DFT results

- a shorted capacitor of polar (Pca21) ZrO2 (001) between Mo(110) electrodes, 8 cation planes thick, bcc Mo strained to fit the film, abrupt single-domain model, polarization counted from cubic fluorite, with 1/2 O removed for each outermost cation at its top interface, polarized toward the top interface: RPBE on r²SCAN+rVV10 geometries (remark: not checked against measurements; includes any change in the interface's reconstruction) relative formation energy ΔE_f (stoichiometric interface as zero, O2 reservoir at 0 K, uncorrected) 3.85 eV per O removed
- short-circuited Ir(111)/Hf0.5Zr0.5O2(111)/Ir(111) capacitor with the film in the ferroelectric Pca2_1 phase, 6 cation planes thick, ordered alloy, fcc Ir strained to fit the film, abrupt single-domain model, polarization counted from cubic fluorite, with 1 O removed for each outermost cation at its top interface, polarized away from the top interface: RPBE on r²SCAN+rVV10 geometries (remark: not checked against measurements; includes any change in the interface's reconstruction) relative formation energy ΔE_f (stoichiometric interface as zero, O2 reservoir at 0 K, uncorrected) 2.73 eV per O removed